Simulation summary

Crystal  Symmetry  System  Method  Remark  Result
1T-ZrS₂ monolayer, free-standing, with adjacent upper-face and lower-face S vacancies at minimum separation and one Pt atom  -  -  RPBE on r2SCAN+rVV10 geometries  the same calculation in r2SCAN+rVV10 missed its lab check; the empty opening is metastable  binding energy (at its deepest site, against the free atom, positive if bound) 5.80 eV; energy relative to the free atom (at the transition state for passing through) -4.53 eV; energy relative to an adatom on the pristine sheet (at its deepest site) -1.83 eV; energy relative to an adatom on the pristine sheet (at the transition state for passing through) -0.57 eV
one Mn atom on free-standing pristine monolayer 1T-TiS2  -  -  r2SCAN+rVV10  this method missed its lab check  binding energy (at its deepest site, against the free atom, positive if bound) 3.55 eV; energy relative to the free atom (at the transition state for passing through) -1.19 eV; energy relative to bulk Mn (at its deepest site) -0.10 eV; energy relative to bulk Mn (at the transition state for passing through) 2.27 eV
one Na atom on free-standing pristine monolayer GaSe  -  -  r2SCAN+rVV10  this method missed its lab check; may not be converged  binding energy (at its deepest site, against the free atom, positive if bound) 0.69 eV; energy relative to the free atom (at the transition state for passing through) 0.85 eV; energy relative to bulk Na (at its deepest site) 0.44 eV; energy relative to bulk Na (at the transition state for passing through) 1.98 eV
one Y atom on free-standing monolayer 1T-PtSe2 with one Se vacancy in the upper face  -  -  HSE06+rVV10 on r2SCAN+rVV10 geometries  the same calculation in r2SCAN+rVV10 missed its lab check; a lower state that displaces an atom of the sheet isn't counted  binding energy (at its deepest site, against the free atom, positive if bound) 6.88 eV; energy relative to an adatom on the pristine sheet (at its deepest site) -2.13 eV
cubic Cu (copper)  Fm3̄m, cubic  Ti_Cu + N_i defect complex, 108-site supercell  r2SCAN meta-GGA  not checked against measurements  binding energy (of the most stable configuration found, positive if they attract) 1.474 eV
cubic Al (aluminum)  Fm3̄m, cubic  Mn_Al + H_i defect complex, 108-site supercell, 4.36 Å apart, sharing 1 host neighbour, H beside 4 Al  PBEsol on rescaled r2SCAN geometries  not checked against measurements; takes r2SCAN's k-mesh correction, which is too large for this functional  binding energy (positive if they attract) -0.003 eV
one Pd atom on free-standing monolayer h-BN with a 21.8° tilt boundary of pentagons and heptagons, with B-B bonds  -  -  RPBE on r2SCAN+rVV10 geometries  the same calculation in r2SCAN+rVV10 missed its lab check  binding energy (at its deepest site, against the free atom, positive if bound) 1.33 eV; energy relative to the free atom (at the transition state for passing through) 2.45 eV; energy relative to an adatom on the pristine sheet (at its deepest site) -0.86 eV; energy relative to an adatom on the pristine sheet (at the transition state for passing through) 2.93 eV
one Cs atom on free-standing graphene with a single C vacancy  -  -  rev-vdW-DF2 on r2SCAN+rVV10 geometries  the same calculation in r2SCAN+rVV10 missed its lab check  binding energy (at its deepest site, against the free atom, positive if bound) 2.60 eV; energy relative to the free atom (at the transition state for passing through) 7.61 eV; energy relative to an adatom on the pristine sheet (at its deepest site) -1.07 eV; energy relative to an adatom on the pristine sheet (at the transition state for passing through) 9.14 eV
one Cd atom on free-standing monolayer 1T-PtSe2 with one Se vacancy in the upper face  -  -  RPBE on r2SCAN+rVV10 geometries  the same calculation in r2SCAN+rVV10 missed its lab check  binding energy (at its deepest site, against the free atom, positive if bound) 0.09 eV; energy relative to the free atom (at the transition state for passing through) 1.46 eV; energy relative to an adatom on the pristine sheet (at its deepest site) -0.50 eV; energy relative to an adatom on the pristine sheet (at the transition state for passing through) 1.05 eV
one Ni atom on a free-standing 1H-MoS₂ sheet with an O impurity on one S site of the upper surface  -  -  rev-vdW-DF2 on r2SCAN+rVV10 geometries  the same calculation in r2SCAN+rVV10 missed its lab check  binding energy (at its deepest site, against the free atom, positive if bound) 3.41 eV; energy relative to the free atom (at the transition state for passing through) 0.78 eV; energy relative to an adatom on the pristine sheet (at its deepest site) 0.01 eV; energy relative to an adatom on the pristine sheet (at the transition state for passing through) 4.21 eV
one Ni atom on free-standing monolayer 1T-PtSe2 with two Se vacancies, one in each face and as close as they can be  -  -  HSE06+rVV10 on r2SCAN+rVV10 geometries  the same calculation in r2SCAN+rVV10 missed its lab check  binding energy (at its deepest site, against the free atom, positive if bound) 4.04 eV; energy relative to the free atom (at the transition state for passing through) -3.08 eV
Cr adatom on a free-standing 1T-TiS₂ monolayer containing a single top-layer S vacancy  -  -  r2SCAN+rVV10  this method missed its lab check; a site away from the opening is lower  binding energy (at its deepest site, against the free atom, positive if bound) 3.00 eV; energy relative to bulk Cr (at its deepest site) 0.75 eV; energy relative to an adatom on the pristine sheet (at its deepest site) 0.27 eV
isolated nickel atom on a free-standing hexagonal BN monolayer with a quadruple vacancy, formed by removing one B atom and the three atoms bonded to it  -  -  HSE06+rVV10 on r2SCAN+rVV10 geometries  the same calculation in r2SCAN+rVV10 missed its lab check  binding energy (at its deepest site, against the free atom, positive if bound) 3.10 eV; energy relative to an adatom on the pristine sheet (at its deepest site) -2.87 eV
isolated antimony atom on a free-standing hexagonal BN monolayer with a quadruple vacancy, formed by removing one B atom and the three atoms bonded to it  -  -  HSE06+rVV10 on r2SCAN+rVV10 geometries  the same calculation in r2SCAN+rVV10 missed its lab check  binding energy (at its deepest site, against the free atom, positive if bound) 1.85 eV; energy relative to the free atom (at the transition state for passing through) 0.74 eV; energy relative to an adatom on the pristine sheet (at its deepest site) -1.67 eV; energy relative to an adatom on the pristine sheet (at the transition state for passing through) 0.92 eV
one Mo atom on suspended single-layer 1H-MoSe₂ with two vertically aligned Se vacancies, one per face  -  -  r2SCAN+rVV10  this method missed its lab check  binding energy (at its deepest site, against the free atom, positive if bound) 3.83 eV; energy relative to the free atom (at the transition state for passing through) -2.16 eV; energy relative to bulk Mo (at its deepest site) 2.16 eV; energy relative to bulk Mo (at the transition state for passing through) 3.83 eV; energy relative to an adatom on the pristine sheet (at its deepest site) -2.86 eV; energy relative to an adatom on the pristine sheet (at the transition state for passing through) -1.19 eV
one Mo atom on free-standing graphene with a six-atom hole (one ring)  -  -  RPBE on r2SCAN+rVV10 geometries  the same calculation in r2SCAN+rVV10 missed its lab check  binding energy (at its deepest site, against the free atom, positive if bound) 7.82 eV; energy relative to an adatom on the pristine sheet (at its deepest site) -8.00 eV